DFT results

DFT-PBEsol gives a (010)-oriented Cd3SeTe2 surface [Imm2, #44] (film 13.5 angstroms in thickness) a γ_surf of 0.27 J/m2.
PET-OMat-S (machine-learned potential) gives a (110)-oriented Al2Pd3 surface [I4/mmm, #139] (film 6.5 angstroms in thickness) a γ_surf of 1.20 J/m2.
PET-MAD-S 1.6 (machine-learned potential) gives the (111) surface of Nb [Im-3m] (6.7 Å film) a γ_surf of 2.65 J/m2. Measurements on Nb (Im-3m) find a mean surface energy of 2.1 J/m² (high temperature, near melting point).
DFT-PBE predicts that a (11-20)-oriented KSrCO3F surface [P-6m2, #187] (film 13.1 angstroms in thickness) (remark: doubtful: it includes the strain energy of another functional's geometry) has a γ_surf of 0.43 J/m2.
DFT-PBE gives a (010)-oriented Fe2Co surface [Fmmm, #69] (film 4.0 angstroms in thickness) (remark: doubtful: it includes the strain energy of another functional's geometry) a γ_surf of 2.39 J/m2.
DFT-PBE gives a (11-20)-oriented ordered W0.5Mo0.5B2 surface [R3m, #160] (film 7.5 angstroms in thickness) (remark: doubtful: it includes the strain energy of another functional's geometry) a γ_surf of 3.07 J/m2.
PBE+D3 predicts that a (001)-oriented α-cristobalite SiO2 surface (film 5.3 angstroms in thickness) (remark: doubtful: it includes the strain energy of another functional's geometry) has a γ_surf of 1.97 J/m2. When SiO2 (phase not stated) is measured, the mean surface energy is 0.3 J/m².
vdW-DF predicts that a (0001)-oriented CoNi2 surface [P-3m1, #164] (film 18.0 angstroms in thickness) (remark: doubtful: it includes the strain energy of another functional's geometry) has a γ_surf of 1.87 J/m2.